Computed values

| formula | symmetry | system | theory | remark | result |
|---|---|---|---|---|---|
| the gas-phase dissociation Zn(OtBu)⁺ → Zn + OtBu⁺ (rearranged) | - | - | ωB97M-V//ωB97X-D3(BJ) | not checked against measurements; unsure, as CCSD(T) disagrees; the ion is at best metastable | ΔE_diss(0 K) -0.97 eV |
| a-InGaZnO (In:Ga:Zn = 2:2:1) | - | O atom (bonded to 2 In and 1 Ga at 1.83 to 2.17 Å), defect-free, quenched sample 6 | r2SCAN meta-GGA | such values missed their lab check; a learned potential made the glass | C_Q(¹⁷O) 5.07 MHz; asymmetry parameter of the nuclear quadrupole interaction 0.66 |
| a shorted capacitor of tetragonal (P4mm) KNbO3 (001) between Ag(001) electrodes | - | 16 cation planes thick, ending in NbO2 below and KO above, fcc Ag strained to fit the film, abrupt single-domain model, polarized toward the top interface, reached by spontaneous reversal from the opposite polarity, at the interface that the polarization points away from | r2SCAN+rVV10 | not checked against measurements | areal density of contacts between oxygen in the film and silver in the electrode 12.7 per nm²; length of the shortest contact between oxygen in the film and silver in the electrode 2.45 Å; mean interfacial bond length between film O and electrode Ag 2.46 Å; areal density of contacts between niobium in the film and silver in the electrode 25.4 per nm²; length of the shortest contact between niobium in the film and silver in the electrode 3.36 Å; mean interfacial bond length between film Nb and electrode Ag 3.36 Å |
| amorphous Si3N4 with 4.3 NH2 and 4.3 NH per nm² | - | reaction N-H* + Ru(EtCp)2 → N-Ru(EtCp)* + EtCpH (Ru(EtCp)2 = bis(ethylcyclopentadienyl)ruthenium) at a full inhibitor layer of methanesulfonic acid (bound by MeSO3H + NH2* → CH3SO3* + NH3; 3.4 per nm²), 1.16 nm² cell, gas at 10 Pa | transition-state theory on r2SCAN+rVV10 | not checked against measurements; a higher saddle may lie on the way; its edge-sharing tetrahedra may be unusually reactive; one patch of a glass that a learned potential made; the slab has a lower form; with estimated vibrations | activation energy of the reaction from the adsorbed state, from the local Arrhenius slope at 250 °C 4.24 eV; log10 of the pre-exponential factor for the reaction from the adsorbed state in s⁻¹ at 250 °C 12.9; base-10 logarithm of the unimolecular rate constant from the adsorbed state in s⁻¹ at 250 °C -27.9; common logarithm of the rate coefficient for the reverse process (per second) at 250 °C 6.5; log10 of the reaction probability at 250 °C -39.8 |
| clean RuAl(110) surface | - | B atom (bonded to 4 H and B) of intact adsorbed B2H6, coverage 1.00 per nm² | r2SCAN on r2SCAN+rVV10 geometries | at best metastable, as a reacted form is lower | ground-state QTAIM charge of B 1.79 e |
| the gas-phase dissociation Hf(CF3)(OMe)3 → Hf(CF3)(OMe)2 + OCH3 | - | - | PBE0-D3(BJ)//ωB97X-D3(BJ) | not checked against measurements | bond dissociation energy D_0 5.24 eV |
| w-AlN | - | H interstitial (Hᵢ), charge +1, C3v symmetry, local vibrational mode: the only one, mainly a stretch of N-H | r2SCAN meta-GGA | - | H→D isotope shift of the defect's harmonic vibrational frequency -972.4 cm-1; harmonic frequency ratio r = ω(H)/ω(D) for deuterium substitution of the defect's hydrogen 1.375; harmonic wavenumber shift Δν for ¹⁵N-for-¹⁴N substitution at one nitrogen atom 1.01 Å from the defect's hydrogen -6.6 cm-1 |
| a-InGaZnO (In:Ga:Zn = 5:1:6) | - | O atom (bonded to 2 In and 1 Ga; 3.64 Å from the defect) at an O vacancy holding one H (charge +1; as H on metal; the missing O was bonded to 4 In; nearest metals In at 1.9 Å, In at 2.3 Å, In at 2.3 Å, In at 2.4 Å and In at 3.8 Å) | r2SCAN meta-GGA | such values missed their lab check; a learned potential made the glass | C_Q(¹⁷O) 3.74 MHz; asymmetry parameter of the nuclear quadrupole interaction 0.34 |
| amorphous In-Ga-Zn oxide (In:Ga:Zn = 10:1:1) | - | In atom (neighbours O at 2.04, 2.07, 2.10 and 2.31 Å; H at 1.89 Å; nearest metal In at 3.19 Å; 1.89 Å from the defect) at an O vacancy holding two H (charge 0; as two H on metals; the missing O was bonded to 2 In, 1 Ga and 1 Zn; nearest metals Ga at 2.2 Å, Zn at 2.2 Å, In at 2.2 Å, In at 2.3 Å and In at 3.6 Å) | LAK ΔSCF on r2SCAN geometries | not checked against measurements; a learned potential made the glass | In 3d core-level binding energy shift relative to the In average in the defect-free film -0.28 eV |
| HfF₄(100) plus one HfF₄ unit | - | ligand transfer F* + Hhfac → hfac* + HF, which hands hfac to the added Hf atom (originally bonded to 6 F), 1.52 nm² cell | HSE06-D3(BJ)//r2SCAN+rVV10 | r2SCAN+rVV10 missed its lab check on barriers; a lower path may exist; the product has a lower form | overall activation energy with desorption included, taken as the largest climb from any state to a later one 1.00 eV |
| substitutional nitrogen impurity (N_O) in low-density (5.53 g cm⁻³) amorphous InGaZnO₄ | - | charge -1, as a nitride ion, with N bonded to Ga at 1.88 Å, Zn at 1.89 Å, In at 2.19 Å, In at 2.23 Å | r2SCAN meta-GGA | a learned potential made the glass | wavenumber of the highest harmonic normal mode of the defect in a frozen host 732 cm-1; Bader partial charge on that nitrogen -1.58 e |
| polar Pca2₁ phase of Hf₀.₇₅Zr₀.₂₅O₂ with 6.25 cat.% Sr and compensating vacancies on 3.12% of O sites | - | stress-free, one quasi-random Hf23Zr7Sr2O62 cell | r2SCAN+rVV10 | - | ρ 9.076 g/cm^3; effective phonon frequency of the polar modes 299 cm-1 |
| substitution step from [Sn(HO₂)(OH)₃(H₂O)₂] + H₂O₂ to [Sn(HO₂)₂(OH)₂(H₂O)₂] + H₂O in water | - | ligand, in any protonation state: peroxide | ωB97M-V/SMD//B3LYP-D4 with 12 explicit outer waters | not checked against measurements, and ωB97M-V/SMD's mean absolute error on binding constants is 1.8 log units | common logarithm of the reaction equilibrium constant at 25 °C -1.8; ΔG°_rxn(25 °C) 10.5 kJ/mol |
| gaseous triethylantimony (SbEt3) | - | C atom (bonded to 2 H, C and Sb; one of 3 alike), isolated molecule | HSE06 ΔSCF on r2SCAN+rVV10 geometries | its lab check passed, but lacked some of these elements | vacuum-referenced C 1s core-level binding energy calibrated against one experimental peak 289.71 eV; C 1s binding energy shift relative to C bonded to 4 H in gas-phase CH₄ -1.13 eV |
| rutile GeO2 | P42/mnm | F on O's site, charge +1, no free-carrier scattering, 1e20 defects/cm³ | PBEsol (partly with r2SCAN force constants) + T-matrix and Boltzmann transport | the same calculation in r2SCAN missed its lab check on dopants that give free carriers; the defect's scattering is probably a little low | mean defect scattering rate of 1.5 THz phonons 0.13 ns⁻¹; mean defect scattering rate of 2 THz phonons 0.45 ns⁻¹; mean defect scattering rate of 3 THz phonons 3.1 ns⁻¹; mean defect scattering rate of 4 THz phonons 15 ns⁻¹; mean defect scattering rate of 6 THz phonons 32 ns⁻¹; mean defect scattering rate of 8 THz phonons 54 ns⁻¹ |
| Al | Fm3̄m | N-S pair, with N interstitial and S substituting off-center for Al,, 108-site supercell | PBEsol on rescaled r2SCAN geometries | not checked against measurements; takes r2SCAN's k-mesh correction, which is too large for this functional; may include binding to the vacancy beside S; only an order of magnitude, with no vibrational entropy | base-10 logarithm of the mass-action constant for pair formation at 100 °C (dilute solution, concentrations per host atom) 5.2; base-10 logarithm of the mass-action constant for pair formation at 400 °C (dilute solution, concentrations per host atom) 3.0 |
| gas-phase reaction Rh(hfac)(cod) → Rh(hfac) + cod | - | cod: 1,5-cyclooctadiene, hfac: hexafluoroacetylacetonato | r2SCAN-D4//PBE0-D3(BJ) | not checked against measurements; the functionals disagree widely; a ground state's spin is unsure | bond dissociation enthalpy at 298 K 409.2 kJ/mol |
| the aqueous cleavage of the Si-O bond of C8H24O4Si4 (SMILES C[Si]1(C)O[Si](C)(C)O[Si:1](C)(C)[O:2][Si](C)(C)O1, between its mapped atoms) by acid hydrolysis with H3O⁺ | - | 3 further explicit waters, etchant at 1 mol/L, associative path | ωB97M-V/C-PCM//B3LYP-D4 | this method missed its lab check; the change with temperature is unreliable; probably too high, as the hydronium must stay beside the bond | log10 of the reaction rate per bond in 1/s from the Eyring equation at 80 °C with 1 M etchant -3.6; log10 of the reaction rate per bond in 1/s from the Eyring equation at 160 °C with 1 M etchant -2.5 |
| ZrNbP | Pnma | r2SCAN structure, axes b < a < c | HSE06 hybrid DFT | - | specific Sharvin conductance, (111) plane 0.341 ×10¹⁵ S/m² |
| adsorbed Co(CO)₃(NO) on the Si₀.₅Ge₀.₅(100)-2×1 surface with singly H-terminated dimers (one H per dimer atom) | - | coverage 0.82 per nm², intact | r2SCAN+rVV10 | one random arrangement of the alloy | surface deformation energy 0.01 eV; adsorbate deformation energy 0.01 eV; interaction energy (E_int) of the distorted fragments, adsorbate and surface -0.36 eV; nonlocal correlation contribution to the adsorption energy (dispersion) -0.29 eV |
| GeF(NH₂)⁺ + F + 2e⁻ channel in electron ionization of gaseous GeF₂(NH₂) | - | - | r2SCAN-D4//ωB97X-D3(BJ) | not checked against measurements | thermodynamic threshold (T = 0 K) 12.90 eV |
| pair of neutral He and Si atoms in vacuum | - | lowest electronic state found, relative to the separate atoms | scalar-relativistic r2SCAN | not checked against measurements | interatomic potential at 0.6 Å 66.43 eV; interatomic potential at 0.7 Å 39.45 eV; interatomic potential at 0.8 Å 23.59 eV; interatomic potential at 0.9 Å 14.26 eV; interatomic potential at 1 Å 8.750 eV; interatomic potential at 1.1 Å 5.480 eV |
| I⁻ production by DEA to gas-phase WI₆ with WI₅ as the neutral fragment | - | - | ωB97M-V//ωB97X-D3(BJ) | not checked against measurements; far from the other functionals; the neutral has a lower form | thermodynamic threshold (T = 0 K) -2.73 eV |
| 3C-SiC | F-43m | Ta on C's site, charge +3, Ta relaxed off the site, like an interstitial beside a vacancy, no free-carrier scattering, 1e20 defects/cm³, 300 K, relaxation-time approximation | PBEsol (partly with r2SCAN force constants) + T-matrix and Boltzmann transport | the same calculation in r2SCAN missed its lab check on dopants that give free carriers; the defect's scattering is probably a little low; may not be converged in the phonon mesh | frequency below which phonons carry 50% of the heat 1.8 THz; phonon MFP at 50% thermal conductivity accumulation 1400 nm |
| NiAl(110) with a terrace Cl coverage of 6.5 nm⁻² | - | etch step *NiCl + *Cl → NiCl2(g) (the Ni is an adatom, and takes Cl from the terrace), 0.92 nm² cell | r2SCAN+rVV10 | - | zero-point correction to the activation barrier -0.01 eV |
| vapor-phase FeH(CO)₂ splitting into neutral FeH(CO) and CO fragments | - | - | PBE0-D3(BJ)//ωB97X-D3(BJ) | not checked against measurements; a ground state's spin is unsure | bond dissociation energy D_0 0.78 eV |
| CHNH₂(a) → CHNH(a) + H(a) on Ti₅Si₃(0001)-Si/Ti | - | - | RPBE//rev-vdW-DF2 | the program warned about an electronic state; its magnetic state may differ from rev-vdW-DF2's | transition-state energy relative to the adsorbed reactant 1.23 eV |
| W | Im3̄m | substitutional Ta (W site) at the 1/2⟨111⟩ dislocation of edge character, Burgers vector 1/2⟨111⟩, line along ⟨112⟩, glide plane (110), one defect per 7.7 Å of line | r2SCAN on PBEsol geometries | this method missed its lab check | binding energy to the dislocation (positive = attractive) 0.43 eV |
| ZrCl₄ adsorption on chlorinated rutile-phase TiO₂(110) (2.6 Cl_t and 2.6 Cl_br per nm²) | - | coverage 0.87 per nm², intact | r2SCAN+rVV10 | - | adsorbate charge state from Bader charge analysis (net charge, electron gain negative) 0.05 e; shift in the local vacuum level above the surface upon adsorption 0.47 eV |
| gas-phase dissociative electron attachment e⁻ + HfCp2(OMe) → HfCp2 + OCH3⁻ | - | - | r2SCAN-D4//ωB97X-D3(BJ) | not checked against measurements; a ground state's spin is unsure | thermodynamic threshold (T = 0 K) 3.48 eV |
| amorphous HfO₂ surface with an OH density of 6.7 nm⁻² | - | reaction HfCl4 → HfCl3* + Cl* at a full inhibitor layer of butylamine (bound by BuNH2 + OH* → C4H10N* + H2O; 4.2 per nm²), less one molecule per cell,, 1.19 nm² cell | rev-vdW-DF2//r2SCAN+rVV10 | not checked against measurements; an unconfirmed saddle; one patch of a glass that a learned potential made | TS energy relative to separated reactants -1.52 eV; energy barrier with respect to the adsorbed state 0.19 eV; ΔETS, inhibited minus uninhibited surface, each at its best site 0.24 eV |
| gaseous RuOBr3 | - | name: tribromooxoruthenium | B2GP-PLYP-D3(BJ)//ωB97X-D3(BJ) | not checked against measurements; spin-contaminated | vertical detachment energy (VDE) of the anion 3.79 eV |